{"compound": "CrVAs2Cl2", "space_group": "P-6m2, #187", "system": "+1% uniaxial strain along [11-20]", "method": "LDA", "spin polarization near the Fermi level [%]": 29.57}
{"compound": "Fe-Co-Ni compound Fe2CoNi", "space_group": "P4/mmm, #123", "method": "LDA", "remark": "doubtful", "spin polarization near the Fermi level [%]": 24.28}